First-principles data

At the HISS level, oxygen vacancy near the a-SiO$_{2}$/a-InGaZnO$_{4}$ interface (model 2) (at a depth of 0.5 Å in amorphous InGaZnO$_{4}$ from interface 1) (remark: one site in one model; the glass itself may hold the carrier; includes a wider rearrangement of the stack; a lower structure may be missing; the same calculation in HSE06 missed its lab check) shows a +2/0 CTL referenced to the VBM of amorphous InGaZnO$_{4}$ of 3.41 eV.

At the TASK level, O vacancy near the amorphous Al$_{2}$O$_{3}$/amorphous InGaZnO$_{4}$ interface (z = 3.8 Å into a-InGaZnO$_{4}$ (z = 0 at interface 1), bonding neighbors: 3 Ga) (remark: one site in one model; the glass itself may hold the carrier; a nearby site is lower; a lower state of another sort isn't counted; not converged with the cell's size; a lower structure may be missing; the same calculation in HSE06 missed its lab check) shows a +2/0 CTL referenced to the VBM of amorphous InGaZnO$_{4}$ of 2.16 eV.